First-principles data

According to DFT (r2SCAN), MgIr2Si [P4/mmm] has a D(EF) with spin-orbit interaction of 0.34 per eV per atom and an E_coh with spin-orbit coupling of 5.39 eV/atom.

According to DFT (r2SCAN), Pt3Cu2 [P-3m1] has a D(EF) with spin-orbit interaction of 0.71 per eV per atom and an E_coh with spin-orbit coupling of 4.77 eV/atom.